Q: What does r2SCAN+D3(BJ)-ATM give for Ag3 K2 Na1 Sb2 in R-3m, rhombohedral?
A: The effective mass of electrons is 0.34 m_e.

Task: estimate the DFT-r2SCAN result for Au1 Cl2 I1 K4 in P2/m, monoclinic.
Answer: effective mass of electrons 0.58 m_e

Q: What does r2SCAN+D3(BJ)-ATM give for K2Li2ZrSe4 in C222?
A: The effective mass of electrons is 1.17 m_e.

Task: estimate the DFT-HSE06 result for As1 Au1 Sr2 in R-3m, rhombohedral.
Answer: effective mass of electrons 0.24 m_e

Q: What does DFT-r2SCAN give for Hg1 Li1 Mg1 Sb1 in F-43m, cubic?
A: The effective mass of electrons is 0.16 m_e.

Q: What does EV93 give for O8 Sr3 Ta2 in R-3m, rhombohedral?
A: The effective mass of electrons is 0.47 m_e.

Task: estimate the DFT-r2SCAN result for F2 In1 O6 Se2 Tl1 in Pm, monoclinic.
Answer: effective mass of electrons 0.62 m_e

Q: What does r2SCAN+SOC give for ordered CuIn0.5Ga0.5SeS in Fmm2, orthorhombic?
A: The effective mass of electrons is 0.09 m_e.